monoclinic ordered Al0.4Sc0.6N in No. 12 was studied in HSE06 (remark: without LO-TO splitting), where its highest optical phonon frequency at Γ equals 758 cm-1.

Within r²SCAN, tetragonal InZnSr4 in No. 123 (uniaxial [001] strain of -2.4%) (remark: without LO-TO splitting) is found to have a highest optical phonon frequency at Γ of 115 cm-1.

tetragonal InBF4 in No. 121 was studied in PET-MAD-S 1.6 (machine-learned potential) (remark: without LO-TO splitting), where its highest optical phonon frequency at Γ equals 1012 cm-1.

triclinic Bi4MgO8 in No. 2 (under biaxial strain of +1% in the (001) plane) was studied in r²SCAN (remark: without LO-TO splitting), where its highest optical phonon frequency at Γ equals 551 cm-1.

Within PBEsol, monoclinic Mg4BaO5 in No. 12 (remark: without LO-TO splitting) is found to have a highest optical phonon frequency at Γ of 641 cm-1.

Within PBEsol, orthorhombic ordered GaP0.4As0.4Sb0.2 in No. 44 (remark: without LO-TO splitting) is found to have a highest optical phonon frequency at Γ of 358 cm-1.

Within r²SCAN, ZrAuLi in I4mm (remark: without LO-TO splitting) is found to have a highest optical phonon frequency at Γ of 417 cm-1.

Ge2Ga2Se5 in R3m was studied in rVV10 (remark: without LO-TO splitting), where its highest optical phonon frequency at Γ equals 237 cm-1.